Crystal, Symmetry, Theory, Result, lab value
BaIr2Zn2B, P4/mmm, r²SCAN, quadrupole coupling size (Zn) 14.9 MHz; highest NQR line (Zn) 4.48 MHz; field gradient Vzz (B) 2.20 ×10²¹ V/m²; field gradient's asymmetry (B) 0.00; quadrupole coupling size (B) 2.16 MHz; highest NQR line (B) 1.08 MHz, -
ScSeS, C2/m, r2SCAN + SOC, valence spin splitting 0.00 meV; valence spin splitting coefficient α 0.00 eV Å; conduction spin splitting 0.00 meV; conduction spin splitting coefficient α 0.00 eV Å, -
Cu3Sn, Pm-3m, r²SCAN, absorption of a small sphere in water (400 to 700 nm) 24 μm²/μm³; absorption of a small sphere in water (700 to 1350 nm) 2.3 μm²/μm³, -
La6RuRh2Pt, R3, r²SCAN, permittivity at 633 nm (ε1) 2.5; permittivity at 633 nm (ε2) 19, -
Hg3S2I2, Imma, r2SCAN+rVV10, energy above hull 0.0 meV/atom; cohesive energy 1.91 eV/atom; density 6.98 g/cm³; formation energy with spin-orbit coupling -0.295 eV/atom, "density = 7.045 g/cm³ (orthorhombic, X-ray density)"
Cs2NaCrO4, P21, r2SCAN+U, volume 19.2 Å³/atom, -
Sc3Ti, Pmm2, r²SCAN, mean Bader charge (Ti) -1.76 e, -
EuAgTiO4, Pbcm, r²SCAN, "electrons per atom (filled shells, Ti 3d) 2.0; band centre from the Fermi level (filled shells, Ti 3d) -4.14 eV; electrons per atom (filled shells, O 2p) 4.9; band centre from the Fermi level (filled shells, O 2p) -2.97 eV", -
MgVRh2, Fm-3m, r²SCAN, unscreened plasma energy of free electrons 2.52 eV; lowest plasmon 8.66 eV; sunlight absorbed by an opaque piece 41 %; daylight through a 10 nm film 19 %; mean interband ε2 from 800 to 2500 nm 44, -
Ti2GaC, R3m, r²SCAN, shear modulus 112 GPa; Young's modulus 269 GPa; Poisson ratio 0.20; density 5.40 g/cm³; hydrostatic bulk modulus 148 GPa; universal anisotropy index 0.07, -
CuBi2, C2/m, r2SCAN+rVV10, unscreened plasma energy of free electrons 5.54 eV; least unscreened plasma energy over polarisations 4.67 eV; lowest plasmon 14.43 eV; plasmonic quality −ε1/ε2 at 633 nm 0.40; sunlight absorbed by an opaque piece 29 %; daylight through a 10 nm film 13 %, -
ordered In1.5Ga0.5Bi, Pmc21, r2SCAN+rVV10, interband ε2 (3 eV) 14; interband ε2 (5 eV) 3.1, -